DFT results

According to DFT-PBEsol, GaHSiSr in P3m1 (under biaxial strain of -2% in the (0001) plane) (remark: doubtful) has a calculated smallest direct gap of 1.367 eV.

At the B3LYP level, ZnS in F-43m (on the lattice of ZnSe) shows a calculated smallest direct gap of 2.860 eV. Experiment gives unstrained ZnS (sphalerite, F-43m) a band gap of 3.6 eV (at Γ).